Computed values

According to transition-state theory on r²SCAN+rVV10, the reaction [C6H6N]* + AlEt3 → Et* + [C6H6N]AlEt2 (AlEt3 = triethylaluminium) at a full inhibitor layer of aniline (bound by aniline → C6H6N* + ½ H2; 5.4 per nm²), less one molecule per cell, on bare Cu(111) (1.48 nm² cell, gas at 10 Pa) (remark: not checked against measurements; a lower path may exist; from a constrained structure, not a true saddle; with estimated vibrations) has a lg(A/s⁻¹) for the forward reaction of the adsorbed reactant, T = 250 °C of 11.7 and a log10(k/s⁻¹) from the adsorbed state at 250 °C of -11.8.
At the transition-state theory on r²SCAN+rVV10 level, the reaction [C6H5S]* + HfCl4 → Cl* + [C6H5S]HfCl3* at a full inhibitor layer of benzenethiol (bound by PhSH → C6H5S* + ½ H2; 2.0 per nm²), less one molecule per cell, on bare tungsten(110) (A = 1.48 nm², P = 10 Pa) (remark: not checked against measurements; a higher saddle may lie on the way; with estimated vibrations) shows a lg(A/s⁻¹) for the forward reaction of the adsorbed reactant, T = 250 °C of 13.1 and a log10(k/s⁻¹) from the adsorbed state at 250 °C of 4.1.
At the transition-state theory on r²SCAN+rVV10 level, the reaction O-H* + HfCl4 → O-HfCl3* + HCl at a full inhibitor layer of butyl(dimethylamino)dimethylsilane (bound by SiMe2(nBu)(NMe2) + H* → SiC6H15* + C2H7N; 2.5 per nm²) on amorphous HfO2 with 6.7 OH per nm² (1.19 nm² cell, gas at 10 Pa) (remark: not checked against measurements; from a constrained structure, not a true saddle; one patch of a glass that a learned potential made; the top may be a constrained point on the way into the layer; with estimated vibrations) shows a lg(A/s⁻¹) for the forward reaction of the adsorbed reactant, T = 250 °C of 10.9 and a log10(k/s⁻¹) from the adsorbed state at 250 °C of -2.0.
At the transition-state theory on r²SCAN+rVV10 level, the reaction Si(OH)(OtBu)3 → Si(OH)(OtBu)2* + OtBu* (Si(OH)(OtBu)3 = tris(tert-butoxy)(hydroxy)silane) at a full inhibitor layer of butanethiol (bound by BuSH → C4H9S* + ½ H2; 5.7 per nm²) on bare ruthenium(0001) (A = 1.57 nm², P = 10 Pa) (remark: not checked against measurements; a surface atom is drawn up, over an unknown barrier; from a constrained structure, not a true saddle; with estimated vibrations) shows a lg(A/s⁻¹) for the forward reaction of the adsorbed reactant, T = 250 °C of 11.7 and a log10(k/s⁻¹) from the adsorbed state at 250 °C of -60.2.